Calculated properties

interstitial hydrogen near the interfaces of a Hf0.5Zr0.5O2/SiO2 bilayer dielectric on Si(001) (SiO2 on the top face of Si(001), in the amorphous SiO2 0.7 Å from interface 1, 2-fold Si-coordinated at charge +1, 1-fold at charge -1) was studied in HSE06 (remark: one site in one model; a metastable level; its rebonding leaves an atom further out short of a bond; its depth differs with its charge; this method missed its lab check; includes rebonding), where its vertical charge transition level above the Si VBM (charge 0 → +1) equals 0.13 eV, its relaxation energy after the vertical transition from charge 0 to +1 equals 0.66 eV and its ΔQ between the relaxed geometries of charge states +1 and 0 equals 8.9 amu^½ Å.
Within HSE06, interstitial H near the Si(001)/SiO2 interface (0.5 Å into Si from interface 1, 2 Si bonds at q = +1, 1 Si bonds at q = -1) (remark: one site in one model; its depth differs with its charge; this method missed its lab check; includes rebonding) is found to have a vertical charge transition level above the Si VBM (charge 0 → +1) of 0.05 eV, a relaxation energy after the vertical transition from charge 0 to +1 of 0.74 eV and a ΔQ between the relaxed geometries of charge states +1 and 0 of 8.4 amu^½ Å.
Within HSE06, interstitial hydrogen near the interfaces of a HfO2/SiO2 bilayer dielectric on Si(110) (3.4 Å into Si, measured from interface 1, the upper (110) Si face in contact with SiO2, 2 Si bonds (q = +1), 1 Si bonds (q = -1)) (remark: one site in one model; a metastable level; its depth differs with its charge; this method missed its lab check; includes rebonding) is found to have a vertical charge transition level above the Si VBM (charge -1 → 0) of 0.34 eV, a relaxation energy after the vertical transition from charge -1 to 0 of 0.48 eV and a ΔQ between the relaxed geometries of charge states 0 and -1 of 6.1 amu^½ Å.